First-principles data

* BaAs₂Nb₂O₉ (space group I4/mmm, #139): rev-vdW-DF2 calculated E_g 1.18 eV
* SrVAlS₄ (space group P4/nbm, #125): GW (G0W0 from r2SCAN) calculated E_g 1.94 eV
* CoPt₃Ni₄ (space group Imm2, #44), +2% biaxial strain in the (100) plane: r2SCAN meta-GGA calculated E_g 0.00 eV
* Ag₂CdSiSeTe₃ (space group Cm, #8), P1 order with 50% unlike pairs: HSE06 hybrid DFT (remark: doubtful: the differences between the cells may be largely numerical noise or rounding) calculated E_g 1.11 eV
* sodium chromate(VI) (space group R-3, #148), -1% biaxial strain in the (0001) plane: rVV10 calculated E_g 2.90 eV
* KAg₂PSe₄ (space group I222, #23), on the lattice of KAu2PSe4: HSE06 hybrid DFT calculated E_g 2.08 eV
* carbon diselenide (space group Pbcn, #60): DD-r2SCANH calculated E_g 4.26 eV
* AgCu₂Cl₄ (space group P-42m, #111), at 2 GPa: PBEsol+DMFT calculated E_g 0.00 eV